{"formula": "Cu3O4", "sg": "Fd-3m", "xc": "PBEsol", "computed VBM–CBM gap [eV]": 0.00}
{"formula": "orthorhombic Nb2AlLiO6", "sg": "Pmm2, #25", "case": "under 4 GPa pressure", "xc": "LAK", "near-Fermi-level density of states (DOS, window half-width ≈ 0.2 eV) [states/eV per atom]": 0.280}